| crystal | symmetry | system | method | remark | result |
|---|---|---|---|---|---|
| cesium hexafluorobromate | R3̄m | +3% strain along [0001], no Poisson relaxation | PET-MAD-S 1.6+D3(BJ) (machine-learned potential) | - | strain-induced change in total energy 1.136 meV/atom; uniaxial stress (tension positive) 0.640 GPa |
| CBr₄N₂S₃ | Pna2₁ | at p = 3 GPa | HISS | - | calculated smallest direct gap 2.432 eV; reciprocal of the direction-averaged inverse hole effective mass 1.898 m_0 |
| WMnSe4 | C2/m | - | r²SCAN+rVV10 | doubtful: it includes the strain energy of another functional's geometry | formation energy -0.44 eV atom⁻¹ |
| Al₃Ga₃S₆TeSe₂ | Cm | (001) plane strained biaxially by +2% | r²SCAN+rVV10 | - | m_e* 0.29 m_0 |
| PbSiN₂ | I4̄2d | - | SCAN+rVV10 | - | calculated smallest direct gap 1.038 eV |
| Hf₄Rh₄Sb₃As | P4̄3m | lattice fixed to that of Ti₄Rh₄Sb₃As | GGA-PBEsol | - | reciprocal of the direction-averaged inverse hole effective mass 0.382 m_0 |
| C₃Br₃N₃ | C2/c | lattice fixed to that of C₃Cl₃N₃ | r²SCAN+D3(BJ) | - | calculated smallest direct gap 3.416 eV |
| Fe-Co-Pt-Ni compound Fe₂CoPt₂Ni | P4mm | - | EAM (force field) | - | elastic constant C44 96.39 GPa; Poisson's ratio (Voigt–Reuss–Hill average) 0.373; longitudinal wave speed c_L in a polycrystal 4.269 km s⁻¹; v_t (polycrystal) 1.921 km s⁻¹; θ_D^el 280.3 K |
| Zr-Ti-Cu-Ag compound Zr₄Ti₄CuAg₃ | Cm | - | GGA-PBEsol | - | electronic density of states near the Fermi level (within about 0.4 eV) 0.857 states/eV per atom |
| C14H4S12 | P-1 | - | HSE06+D3(BJ) | - | calculated E_gap 1.99 eV |
| ZnN6 | C2 | - | HSE | - | calculated smallest direct gap 5.206 eV; reciprocal of the direction-averaged inverse hole effective mass 1.862 m_0 |
| C₁₀H₁₂O₈ | P1̄ | at p = 4.5 GPa | r²SCAN+D3(BJ) | - | lattice constant a 4.592 angstrom; cell length b 6.646 angstrom; lattice parameter c 8.190 angstrom; density 1.831 g/cm³; mean nearest-neighbour distance 1.163 angstrom; shortest C–X distance (X in the first shell) 1.079 angstrom |
| ZnAl₂SnN₄ (zinc aluminum tin nitride) | I4̄2m | - | GGA-PBEsol | - | volume 11.8 Å³/atom |
| ThMn₂Si₂ (thorium manganese silicide) | I4/mmm | parallel spin configuration | LDA | - | total magnetic moment per atom 0.61 μ_B/atom |
| Ga₂STe₂ | R3̄m | - | rev-vdW-DF2 | - | formation energy -0.25 eV atom⁻¹ |
| C₂₀H₁₇ClN₂O₄ | P1 | at p = 8 GPa | SCAN | - | reciprocal of the direction-averaged inverse hole effective mass 2.138 m_0 |
| TbPt₂Si₂ (terbium platinum silicide) | I4/mmm | - | GGA-PBEsol | - | formation energy -1.07 eV atom⁻¹ |
| praseodymium oxysulfide | P3̄m1 | - | r²SCAN+D4 | - | total magnetic moment per atom 0.80 μ_B/atom |
| RuRhNiIr | Cmm2 | - | PET-OMat-S (machine-learned potential) | - | formation energy 0.32 eV atom⁻¹ |
| oP10-iron tetraboride | - | under uniaxial strain of +3% in the [010] direction | GGA-PBEsol | - | electronic density of states near the Fermi level (within about 0.2 eV) 0.338 states/eV per atom; strain-induced change in total energy 11.95 meV/atom; uniaxial stress (tension positive) 18.15 GPa |
| Sb2Te2Se | Immm | - | mBJ | doubtful | 589 nm refractive index 4.101 |
| TlGaF₆ (thallium gallium fluoride) | R3̄ | +3% biaxial (0001) strain at constant perpendicular cell length | revM06 | - | calculated E_gap 7.14 eV |
| C16H10ZnN4O2 | P-1 | at 2 GPa | PET-OMAD-S+D3(BJ) (machine-learned potential) | without LO-TO splitting | highest phonon wavenumber at q = 0 (without LO–TO splitting) 3125 1/cm |
| Cs₂NaNF₆ | Fm3̄m | - | WC | - | volume 15.5 Å³/atom |